{"compound": "gaseous TaCl4(NHtBu)⁺", "system": "doublet, cation of: (tert-butylamido)tetrachlorotantalum", "method": "ωB97X-D3(BJ)", "remark": "the ion is at best metastable", "shortest Ta–Cl bond length (central atom to ligand) [angstrom]": 2.216, "longest center-to-ligand Ta–Cl distance [angstrom]": 2.292, "Ta–N separation [angstrom]": 2.147, "smallest Cl–Ta–Cl bond angle [deg]": 97, "largest chlorine–tantalum–chlorine bond angle [deg]": 156, "min ∠Cl-Ta-N [deg]": 78}
{"compound": "gaseous TaCl5(OH2)", "system": "name: aquapentachlorotantalum", "method": "ωB97X-D3(BJ)", "shortest Ta–Cl bond length (central atom to ligand) [angstrom]": 2.251, "longest center-to-ligand Ta–Cl distance [angstrom]": 2.339, "Ta–O separation [angstrom]": 2.300, "smallest Cl–Ta–Cl bond angle [deg]": 88, "largest chlorine–tantalum–chlorine bond angle [deg]": 168, "min ∠Cl-Ta-O [deg]": 79}